Calculated properties

NbN (#109) | MACE-MPA-0+D3(BJ) (machine-learned potential) | formation energy -1.11 eV per atom; vs measured: NbN (phase not stated): formation enthalpy -237.42 kJ/mol (298 K)
Ca$_{2}$RhAgN (#123) | MACE-MPA-0 (machine-learned potential) | elastic constant C44 28.65 GPa | Poisson's ratio (Hill average) 0.292 | longitudinal speed of sound in a polycrystal 4.666 km/s | transverse speed of sound in a polycrystal 2.530 km/s | elastic Debye temperature 313.7 K
Zr$_{2}$PtS$_{6}$ (#164), Bi atom occupying a Pt lattice site, on 1 of 4 sublattice sites | DFT (LDA) (remark: doubtful: it includes the strain energy of another functional's geometry) | substitution energy 1.28 eV
Nb4VC5 (C2/m) | MACE-MPA-0 (machine-learned potential) | shear modulus (Hill average) 177.5 GPa | Young's modulus (Hill average) 448.2 GPa | Poisson's ratio (Hill average) 0.262 | longitudinal speed of sound in a polycrystal 8.693 km/s | transverse speed of sound in a polycrystal 4.934 km/s | elastic Debye temperature 734.6 K